Formula & Case & Theory & Remark & Result \\
\hline
the reaction CH3OH* → CH2OH* + H* on Ru(0001) precovered with 2.0 CH2CHCHCH2 per nm² & 1.02 nm² cell & r2SCAN+rVV10//rev-vdW-DF2 & not checked against measurements & surface reaction energy ΔE, each adsorbate in its own cell -0.27 eV \\
Ge(110):H & reaction Cl(g) + H* → HCl(g) (abstraction by a radical) at a surface Ge atom, 1.36 nm² supercell & HSE06-D3(BJ)//r2SCAN+rVV10 with a ωB97M-V cluster correction & not checked against measurements & reaction energy with both reactants and products at infinite separation -1.38 eV; reaction energy from separated reactants to adsorbed products, before desorption -1.55 eV; product desorption energy 0.17 eV \\